First-principles data

r2SCAN+U run on cesium barium chromium fluoride (CsBa2Cr2F11) (I4/mmm), (1 0 1) surface, terminated by half a plane of Cs, with 2 F beneath finished: energy of filled surface states above the top of the valence band = 0.20 eV, mean in-plane tensile surface stress = -0.1 N/m
r2SCAN run on chalcopyrite MgGeP2, (1 0 1) surface, terminated by half a plane of P, with Mg beneath finished: energy of filled surface states above the top of the valence band = 0.24 eV, bulk CBM minus lowest unoccupied surface-state energy = 0.59 eV, mean in-plane tensile surface stress = 2.5 N/m
r2SCAN+rVV10 run on calcium silver fluoride (CaAg2F6) (P-1), (0 1 1) surface, F-terminated, with 2 F beneath finished: energy of filled surface states above the top of the valence band = 0.11 eV, mean in-plane tensile surface stress = 1.0 N/m
r2SCAN+U run on SrMn(CO3)2 (R-3), (10-14) surface, O-terminated, with O and SrMnC2O2 beneath finished: energy of filled surface states above the top of the valence band = 0.10 eV, mean in-plane tensile surface stress = 1.4 N/m
r2SCAN+U run on RbNiCl3 (P63/mmc), (21-30) surface, ending in Cl over Cl, Rb and Cl finished: energy of filled surface states above the top of the valence band = 0.57 eV, bulk CBM minus lowest unoccupied surface-state energy = 0.14 eV, mean in-plane tensile surface stress = -0.1 N/m
r2SCAN run on LaPdSbO6 (P-31c), (10-10) surface, terminated by half a plane of La2O4, with PdSb beneath finished: energy of filled surface states above the top of the valence band = 0.56 eV, bulk CBM minus lowest unoccupied surface-state energy = 0.73 eV, mean in-plane tensile surface stress = -0.1 N/m
r2SCAN run on post-titanite CaGe2O5, (2 0 1) surface, O-terminated, with CaGe2O2 beneath finished: energy of filled surface states above the top of the valence band = 0.62 eV, mean in-plane tensile surface stress = 1.3 N/m
r2SCAN+rVV10 run on vacancy-ordered double perovskite Rb2PdBr6 (Fm-3m), (331) surface, ending in 2 Br (out of RbBr3) over RbBr (out of RbBr3) and Pd finished: energy of filled surface states above the top of the valence band = 0.14 eV, mean in-plane tensile surface stress = 0.1 N/m
r2SCAN run on calcium lanthanum aluminum oxide (CaLaAl3O7) (P21), (1 0 -1) surface, O-terminated, with CaAlO beneath finished: energy of filled surface states above the top of the valence band = 0.72 eV, bulk CBM minus lowest unoccupied surface-state energy = 0.13 eV, mean in-plane tensile surface stress = 0.1 N/m
r2SCAN+U run on magnesium molybdenum oxide (MgMo2O5) (Cmcm), (1 0 0) surface, terminated by half a plane of MgMo2O5, with MgMo2O5 beneath finished: energy of filled surface states above the top of the valence band = 0.10 eV, bulk CBM minus lowest unoccupied surface-state energy = 0.48 eV, mean in-plane tensile surface stress = 1.4 N/m
r2SCAN run on CaHfSi2O7 (C2), (001) surface, ending in half a plane of O over Si finished: energy of filled surface states above the top of the valence band = 3.38 eV, bulk CBM minus lowest unoccupied surface-state energy = 0.30 eV, mean in-plane tensile surface stress = -1.0 N/m
r2SCAN run on samarium copper oxide (SmCuO2) (R-3m), (01-12) surface, O-terminated, with SmCu beneath (remark: 4f levels left out) finished: energy of filled surface states above the top of the valence band = 0.28 eV, mean in-plane tensile surface stress = 0.1 N/m
r2SCAN run on wurtzite-derived Mg2SbN3, (0 1 0) surface, Mg2SbN3-terminated, with Mg2SbN3 beneath finished: energy of filled surface states above the top of the valence band = 0.24 eV, bulk CBM minus lowest unoccupied surface-state energy = 0.44 eV, mean in-plane tensile surface stress = -1.0 N/m
r2SCAN run on lithium bismuth fluoride (LiBiF6) (R-3), (10-14) surface, terminated by half a plane of F, with half a plane of F and LiBiF2 beneath finished: energy of filled surface states above the top of the valence band = 0.63 eV, mean in-plane tensile surface stress = 0.2 N/m
r2SCAN run on barium zirconium oxide (Ba2Zr7O16) (R-3), (0001) surface, terminated by 3 O, with 3 Zr beneath finished: energy of filled surface states above the top of the valence band = 0.94 eV, mean in-plane tensile surface stress = 3.8 N/m
r2SCAN run on Sr(OH)2 (Pnma), (0 0 1) surface, OH-terminated, with H, O and Sr beneath finished: energy of filled surface states above the top of the valence band = 0.62 eV, bulk CBM minus lowest unoccupied surface-state energy = 0.17 eV, mean in-plane tensile surface stress = 0.1 N/m
r2SCAN run on cadmium beryllium oxide (CdBeO2) (I-42d), (1 0 1) surface, terminated by half a plane of O, with Cd beneath finished: energy of filled surface states above the top of the valence band = 0.24 eV, mean in-plane tensile surface stress = 0.8 N/m
r2SCAN run on terbium copper antimonide (Tb3Cu3Sb4) (I-43d), (1 1 0) surface, terminated by half a plane of Sb, with TbCu beneath (remark: 4f levels left out) finished: energy of filled surface states above the top of the valence band = 0.17 eV, mean in-plane tensile surface stress = 1.5 N/m
r2SCAN+U run on MgAlCrO4 spinel (Imma), (0 1 3) surface, terminated by half a plane of Cr, with 2 O beneath finished: energy of filled surface states above the top of the valence band = 1.28 eV, bulk CBM minus lowest unoccupied surface-state energy = 1.36 eV, mean in-plane tensile surface stress = 0.9 N/m
r2SCAN+rVV10 run on C6H6CdN8O4 (C2/c), (0 0 1) surface, terminated by O (out of CO2N2), with CON2 (out of CO2N2), H, CNH, NH, CdC2, NH, CNH, H and CO2N2 beneath finished: energy of filled surface states above the top of the valence band = 0.70 eV, mean in-plane tensile surface stress = -0.2 N/m
r2SCAN run on CsTa(PO4)2 (C2/m), (101) surface, ending in O over O and 2 O finished: energy of filled surface states above the top of the valence band = 1.06 eV, mean in-plane tensile surface stress = 1.0 N/m
r2SCAN run on LiH2AsO4 (Pna21), (010) surface, ending in Li over 2 O finished: energy of filled surface states above the top of the valence band = 0.50 eV, mean in-plane tensile surface stress = 0.6 N/m
r2SCAN run on SrSi7N10 (Pc), (0 1 0) surface, N-terminated, with Sr, 2 Si and 2 N beneath finished: energy of filled surface states above the top of the valence band = 0.71 eV, bulk CBM minus lowest unoccupied surface-state energy = 1.31 eV, mean in-plane tensile surface stress = -0.1 N/m
r2SCAN+rVV10 run on rubidium bismuth selenide (Rb3BiSe3) (P213), (2 1 0) surface, Bi-terminated, with Rb beneath finished: energy of filled surface states above the top of the valence band = 0.82 eV, bulk CBM minus lowest unoccupied surface-state energy = 0.46 eV, mean in-plane tensile surface stress = 0.1 N/m
r2SCAN run on CsYP2O7 (P21/c), (0 1 0) surface, O-terminated, with O, O and O beneath finished: energy of filled surface states above the top of the valence band = 0.72 eV, bulk CBM minus lowest unoccupied surface-state energy = 0.74 eV, mean in-plane tensile surface stress = 0.2 N/m
r2SCAN+rVV10 run on Mg3CdTe4 (P-43m), (100) surface, ending in half a plane of Mg over 2 Te finished: energy of filled surface states above the top of the valence band = 0.78 eV, mean in-plane tensile surface stress = -0.4 N/m
r2SCAN run on RbZn2(HPO4)(PO4) (P-1), (0 1 0) surface, H-terminated, with ZnO2 beneath finished: energy of filled surface states above the top of the valence band = 0.19 eV, mean in-plane tensile surface stress = 0.2 N/m
r2SCAN+U run on sodium manganese oxide (Na5MnO4) (Pmn21), (0 1 0) surface, terminated by 2 Na, with Na beneath finished: energy of filled surface states above the top of the valence band = 0.23 eV, bulk CBM minus lowest unoccupied surface-state energy = 0.33 eV, mean in-plane tensile surface stress = 0.0 N/m
r2SCAN+U run on Na2VO(P2O7) (P21/c), (1 1 0) surface, O-terminated, with O and O beneath finished: energy of filled surface states above the top of the valence band = 0.89 eV, bulk CBM minus lowest unoccupied surface-state energy = 0.29 eV, mean in-plane tensile surface stress = 0.1 N/m
r2SCAN run on Ca2NBr (R-3m), (10-14) surface, Ca-terminated, with NBr beneath finished: energy of filled surface states above the top of the valence band = 0.14 eV, mean in-plane tensile surface stress = 1.2 N/m
r2SCAN run on magnesium niobium fluoride (MgNbF6) (C2/m), (1 0 0) surface, terminated by half a plane of F, with 2 F and MgNb beneath finished: energy of filled surface states above the top of the valence band = 0.43 eV, mean in-plane tensile surface stress = 0.4 N/m
r2SCAN run on β-BaB4O7, (1 0 0) surface, terminated by 2 O, with 2 B beneath finished: energy of filled surface states above the top of the valence band = 0.50 eV, bulk CBM minus lowest unoccupied surface-state energy = 2.03 eV, mean in-plane tensile surface stress = 0.3 N/m